Computed values

## heteroepitaxial Si0.5Ge0.5 on Si(001) constrained to the substrate's in-plane lattice constant, Si vacancy (charge -2; 4.9 Å into the Si0.5Ge0.5 from the interface; nearest its centre are Si at 1.8 Å, Si at 1.9 Å and Ge at 2.0 Å) in a stack
PBEsol on HSE06 geometries results
remark: atoms' shifts narrowly missed their lab check; one small model of the interface
initial-state contribution to the defect-induced Ge 2p binding-energy shift ΔEB, averaged over 4 atoms 3.8 Å from the defect center (algebraically lower of 2 distinct shifts at that distance): -0.46 eV
mean defect-induced chemical shift of the germanium 2p binding energy (initial state, 2 atoms, higher-valued of 2 environments at 3.8 Å from the defect centre): -0.40 eV
defect-induced initial-state Si 2p CLS of a single atom at 3.8 Å from the centre of the defect: -0.41 eV
defect-induced Si 2p XPS binding energy shift in the initial-state approximation, averaged over 2 atoms located 3.9 Å from the center of the defect: -0.56 eV
defect-induced initial-state Si 2p CLS of a single atom at 4.4 Å from the centre of the defect: -0.35 eV

## Al2O3/Ge(001), Ge dangling bond (backed by three Ge) with N in place of the Ge (charge 0; 1.2 Å into the Ge from the interface; nearest its centre are N at 0.0 Å, Ge at 1.9 Å and Ge at 1.9 Å) in a stack
PBEsol on HSE06 geometries results
remark: atoms' shifts narrowly missed their lab check; one small model of the interface
initial-state contribution to the defect-induced Ge 2p binding-energy shift ΔEB, averaged over 2 atoms 1.9 Å from the defect center (algebraically lower of 2 distinct shifts at that distance): 0.30 eV
initial-state Ge 2p core-electron binding energy shift (ΔCEBE) induced by the defect on one atom lying 1.9 Å from its centre, the higher in value of 2 classes at that radius: 0.40 eV
defect-induced initial-state O 1s CLS of a single atom at 3.2 Å from the centre of the defect: 0.30 eV
defect-induced Ge 2p XPS binding energy shift in the initial-state approximation, averaged over 2 atoms located 3.3 Å from the center of the defect: -0.04 eV
defect-induced initial-state O 1s CLS of a single atom at 3.5 Å from the centre of the defect: -0.11 eV
defect-induced Ge 2p XPS binding energy shift in the initial-state approximation, averaged over 2 atoms located 3.6 Å from the center of the defect: 0.04 eV